Computed values

Compound	Space group	Theory	Result
orthorhombic RuBrCl2	Ama2	r2SCAN+rVV10	ruthenium site moment 0.22 Bohr magnetons; bromine site moment 0.03 Bohr magnetons
La6RhZn2	P-62m	r2SCAN meta-GGA	zinc site moment -0.03 Bohr magnetons
rhombohedral La2ZrCo9	R-3m	r2SCAN meta-GGA	lanthanum site moment -0.27 Bohr magnetons; zirconium site moment -0.50 Bohr magnetons
triclinic C20H20Cl2CoN4O10	P-1	r2SCAN+rVV10	cobalt site moment 2.54 Bohr magnetons
Ti3Cu4Zn	P4/mmm	r2SCAN meta-GGA	copper site moment 0.06 Bohr magnetons
tetragonal Fe4Ir2InSi	P-4m2	r2SCAN meta-GGA	iridium site moment 0.38 Bohr magnetons; indium site moment -0.04 Bohr magnetons; silicon site moment -0.05 Bohr magnetons
tetragonal Ni2RhGa	I-4m2	r2SCAN meta-GGA	rhodium site moment 0.38 Bohr magnetons
cubic Ba6PuO8	Fm-3m	r2SCAN+U	plutonium site moment 3.59 Bohr magnetons
tetragonal MgPtTaO6	P42nm	r2SCAN meta-GGA	platinum site moment 0.29 Bohr magnetons
K4NaHg3F12	Im-3m	r2SCAN meta-GGA	mercury site moment 0.12 Bohr magnetons
Ca2FePt4Ge3	P-4m2	r2SCAN meta-GGA	calcium site moment -0.04 Bohr magnetons; iron site moment 3.15 Bohr magnetons
ScZr2Ga2	P4/mbm	r2SCAN meta-GGA	scandium site moment 0.24 Bohr magnetons; zirconium site moment 0.17 Bohr magnetons
monoclinic Mo6FeRh3N2	P21	r2SCAN meta-GGA	iron site moment 3.09 Bohr magnetons
Na4EuGe2S6	C2	r2SCAN meta-GGA	europium site moment 6.84 Bohr magnetons
cubic HgPaF6	Fm-3m	r2SCAN meta-GGA	mercury site moment 0.34 Bohr magnetons; protactinium site moment 0.05 Bohr magnetons
orthorhombic V5CoRu6	Cmmm	r2SCAN meta-GGA	cobalt site moment 2.12 Bohr magnetons